{"formula": "delta-WN", "sg": "P-6m2", "xc": "DFT-LDA", "electronic DOS in a window of about ±0.2 eV centered on the Fermi energy [states/eV per atom]": 0.515, "Fermi velocity averaged over the Fermi surface [10⁵ m/s]": 7.020}
{"formula": "TiCoNiSi6", "sg": "P3m1, #156", "case": "under uniaxial strain of +2% in the [11-20] direction", "xc": "r²SCAN", "electronic DOS in a window of about ±0.2 eV centered on the Fermi energy [states/eV per atom]": 0.242}
{"formula": "YV2CoH6", "sg": "Amm2, #38", "xc": "PBEsol+U", "electronic DOS in a window of about ±0.2 eV centered on the Fermi energy [states/eV per atom]": 0.383, "near-E_F spin polarization [%]": -8.99, "maximum local spin moment [μB]": 0.929}
{"formula": "TiZrN2", "sg": "P-6m2, #187", "case": "ε_biax = +3% in the (10-10) plane, all other strains zero", "xc": "DFT-LDA", "electronic DOS in a window of about ±0.2 eV centered on the Fermi energy [states/eV per atom]": 0.311, "Fermi velocity averaged over the Fermi surface [10⁵ m/s]": 4.896, "strain energy E_s [meV/atom]": 37.87, "average in-plane stress (tensile positive) [GPa]": 18.45}
{"formula": "NbWO4", "sg": "Cm, #8", "xc": "DFT-LDA", "electronic DOS in a window of about ±0.2 eV centered on the Fermi energy [states/eV per atom]": 0.338}
{"formula": "MnFe6Pt", "sg": "P4/mmm, #123", "xc": "r2SCAN+rVV10", "electronic DOS in a window of about ±0.2 eV centered on the Fermi energy [states/eV per atom]": 0.638, "near-E_F spin polarization [%]": -61.04, "maximum local spin moment [μB]": 3.360}
{"formula": "CuSbF4", "sg": "Cmmm, #65", "xc": "PBE+rVV10L", "remark": "doubtful", "electronic DOS in a window of about ±0.2 eV centered on the Fermi energy [states/eV per atom]": 0.461}
{"formula": "D022 VNi3", "case": "at p = 6 GPa", "xc": "PBE+D2", "electronic DOS in a window of about ±0.2 eV centered on the Fermi energy [states/eV per atom]": 0.636, "Fermi velocity averaged over the Fermi surface [10⁵ m/s]": 2.820}
{"formula": "FeBr2", "sg": "P-3m1", "case": "on the lattice of FeCl2", "measured": "unstrained FeBr2 (CdI2 type, P-3m1): ordered moment 4.4 μB (for Fe, extrapolated to 0 K)", "xc": "GGA-PBE", "electronic DOS in a window of about ±0.2 eV centered on the Fermi energy [states/eV per atom]": 0.671, "Fermi velocity averaged over the Fermi surface [10⁵ m/s]": 1.696, "near-E_F spin polarization [%]": -99.89, "maximum local spin moment [μB]": 3.429}
{"formula": "CoCu", "sg": "P3m1, #156", "case": "(0001) in-plane biaxial strain of -0.75%", "xc": "WC", "electronic DOS in a window of about ±0.2 eV centered on the Fermi energy [states/eV per atom]": 0.708, "near-E_F spin polarization [%]": -51.19, "maximum local spin moment [μB]": 1.638}
{"formula": "Pb2GeSi5", "sg": "Cmm2, #35", "xc": "GGA-PBEsol", "electronic DOS in a window of about ±0.2 eV centered on the Fermi energy [states/eV per atom]": 0.062}
{"formula": "TiTaWSi6", "sg": "P2", "case": "+3% uniaxial strain along [001]", "xc": "GGA-PBEsol", "electronic DOS in a window of about ±0.2 eV centered on the Fermi energy [states/eV per atom]": 0.351, "strain energy E_s [meV/atom]": 13.04, "uniaxial stress (+ tensile, − compressive) [GPa]": 9.896}
{"formula": "Hf2Ni", "sg": "I4/mcm, #140", "xc": "GGA-PBEsol", "electronic DOS in a window of about ±0.2 eV centered on the Fermi energy [states/eV per atom]": 0.976}
{"formula": "Be3CuO4", "sg": "Amm2, #38", "xc": "PBE+U", "electronic DOS in a window of about ±0.2 eV centered on the Fermi energy [states/eV per atom]": 0.099, "near-E_F spin polarization [%]": -77.96, "maximum local spin moment [μB]": 0.609}
{"formula": "Ti3Cr2N5", "sg": "C2/m, #12", "xc": "GGA-PBEsol", "electronic DOS in a window of about ±0.2 eV centered on the Fermi energy [states/eV per atom]": 0.393, "near-E_F spin polarization [%]": -11.60, "maximum local spin moment [μB]": 1.820}
{"formula": "Pd2NiPtGe4", "sg": "Pm, #6", "case": "(100) in-plane biaxial strain of -3%", "xc": "GGA-PBEsol", "electronic DOS in a window of about ±0.2 eV centered on the Fermi energy [states/eV per atom]": 0.266, "strain energy E_s [meV/atom]": 17.86, "average in-plane stress (tensile positive) [GPa]": -5.987}
{"formula": "PtPdSi", "sg": "F-43m, #216", "case": "(001) in-plane biaxial strain of +1.5%", "xc": "DFT-LDA", "electronic DOS in a window of about ±0.2 eV centered on the Fermi energy [states/eV per atom]": 0.410, "Fermi velocity averaged over the Fermi surface [10⁵ m/s]": 7.163}
{"formula": "DyFeNi4", "sg": "P-6m2, #187", "xc": "GGA-PBEsol", "electronic DOS in a window of about ±0.2 eV centered on the Fermi energy [states/eV per atom]": 1.712, "near-E_F spin polarization [%]": -72.63, "maximum local spin moment [μB]": 4.664}
{"formula": "Ta", "sg": "Fm-3m", "xc": "rSCAN", "electronic DOS in a window of about ±0.2 eV centered on the Fermi energy [states/eV per atom]": 1.104, "Fermi velocity averaged over the Fermi surface [10⁵ m/s]": 5.868}
{"formula": "TaW4", "sg": "C2/m, #12", "xc": "DFT-LDA", "electronic DOS in a window of about ±0.2 eV centered on the Fermi energy [states/eV per atom]": 0.385}
{"formula": "TiNiSi2", "sg": "P4/mmm", "case": "-2% biaxial strain in the (001) plane", "xc": "GGA-PBEsol", "electronic DOS in a window of about ±0.2 eV centered on the Fermi energy [states/eV per atom]": 0.500, "Fermi velocity averaged over the Fermi surface [10⁵ m/s]": 4.185, "strain energy E_s [meV/atom]": 10.49, "average in-plane stress (tensile positive) [GPa]": -6.375}
{"formula": "W4Te3S5", "case": "sheet", "xc": "GGA-PBEsol", "electronic DOS in a window of about ±0.2 eV centered on the Fermi energy [states/eV per atom]": 0.237}
{"formula": "NbWTe4", "sg": "P-6m2", "case": "+1% biaxial strain in the (0001) plane", "xc": "optB88-vdW", "electronic DOS in a window of about ±0.2 eV centered on the Fermi energy [states/eV per atom]": 0.555}
{"formula": "Nb3W4Mo", "sg": "Cmm2", "xc": "GGA-PBE", "electronic DOS in a window of about ±0.2 eV centered on the Fermi energy [states/eV per atom]": 0.627}
{"formula": "Li2AgHF2", "sg": "P-3m1", "xc": "WC", "remark": "doubtful", "electronic DOS in a window of about ±0.2 eV centered on the Fermi energy [states/eV per atom]": 0.081}
{"formula": "copper monoxide (CuO)", "sg": "P42/mmc, #131", "case": "under uniaxial strain of +1.5% in the [001] direction, other dimensions fixed", "xc": "GGA-PBE", "electronic DOS in a window of about ±0.2 eV centered on the Fermi energy [states/eV per atom]": 0.574, "Fermi velocity averaged over the Fermi surface [10⁵ m/s]": 2.868, "strain energy E_s [meV/atom]": 2.330, "uniaxial stress (+ tensile, − compressive) [GPa]": 4.765}
{"formula": "α-tin(II) oxide", "case": "(001) in-plane biaxial strain of -1.6%", "xc": "PBE+D2", "electronic DOS in a window of about ±0.2 eV centered on the Fermi energy [states/eV per atom]": 0.060}
{"formula": "ScTaH2", "sg": "Pmmm", "case": "+0.75% biaxial strain in the (001) plane", "xc": "GGA-PBEsol", "electronic DOS in a window of about ±0.2 eV centered on the Fermi energy [states/eV per atom]": 0.393, "Fermi velocity averaged over the Fermi surface [10⁵ m/s]": 3.485, "strain energy E_s [meV/atom]": 0.842, "average in-plane stress (tensile positive) [GPa]": 1.576}
{"formula": "AlB3Sb4", "sg": "P-6m2, #187", "xc": "PBE+D3(BJ)", "electronic DOS in a window of about ±0.2 eV centered on the Fermi energy [states/eV per atom]": 0.320}
{"formula": "Fe2CoNi", "sg": "P-6m2, #187", "case": "(11-20) in-plane biaxial strain of +1%", "xc": "GGA-PBEsol", "electronic DOS in a window of about ±0.2 eV centered on the Fermi energy [states/eV per atom]": 1.343, "Fermi velocity averaged over the Fermi surface [10⁵ m/s]": 2.257, "near-E_F spin polarization [%]": -25.30, "maximum local spin moment [μB]": 2.153, "strain energy E_s [meV/atom]": 0.487, "average in-plane stress (tensile positive) [GPa]": 1.433}
{"formula": "Ag5In4Sn", "sg": "Cm", "case": "-1% biaxial strain in the (010) plane", "xc": "r²SCAN", "electronic DOS in a window of about ±0.2 eV centered on the Fermi energy [states/eV per atom]": 0.324, "average in-plane stress (tensile positive) [GPa]": -0.667}
{"formula": "W2Ag", "sg": "Fmmm, #69", "case": "under uniaxial strain of -0.75% in the [100] direction", "xc": "SCAN", "electronic DOS in a window of about ±0.2 eV centered on the Fermi energy [states/eV per atom]": 0.676, "Fermi velocity averaged over the Fermi surface [10⁵ m/s]": 5.282}